Simulation summary

Within r2SCAN on r2SCAN+rVV10 geometries, a C atom (in C2H5O; bonded to 3 H and C) of reacted Si(OEt)4 (split into C6H15O3Si (on W) and C2H5O (on W)) on uncovered (110) face of tungsten (adsorbed at an areal density of 0.88/nm²) (remark: other products may be lower) is found to have a Bader atomic charge q(C) in the electronic ground state of -0.01 e, a Bader charge of C with the core hole (hole charge included) of -1.10 e and an extra electrons in the adsorbate's Bader volumes with the core hole relative to the ground state (overestimate of charge transfer) of 0.48.